r2SCAN+rVV10 run on amorphous WO3, reaction W-O + NH3 → W-NH2 + H-O of one molecule with one W-O bond, at one 1.7 Å bond picked as typical, with the attacked W bonded to 5 O, and the leaving O to 1 W, at the transition state (remark: a learned potential made the glass; its cells are open ones, with large voids; the attacked bond doesn't fully break) finished: imaginary wavenumber with the rest of the glass held still = 927 cm-1, distance from the attacked W to the leaving O = 1.83 Å, distance from the attacked W to the molecule's N = 2.17 Å, distance from the molecule's N to the transferred H = 1.51 Å, distance from the leaving O to the transferred H = 1.09 Å
r2SCAN on HSE06 geometries run on monoclinic HfO2 [P21/c], F on O's site next to Lu on Hf's site, charge -1, spin 1/2, on the O site with 3 Hf at a mean 2.08 Å, about C1 symmetry, nucleus: Hf with 7 O at 2.07 to 2.25 Å, 3.2 Å from the atom with the most spin (remark: hardly checked against measurements for such a metal; the orbital term is left out, and may be large; the isotropic part lacks core polarization) finished: isotropic ¹⁷⁷Hf hyperfine coupling a = -25.4 MHz, axial ¹⁷⁷Hf hyperfine coupling b (A∥ = a + 2b) = 5.13 MHz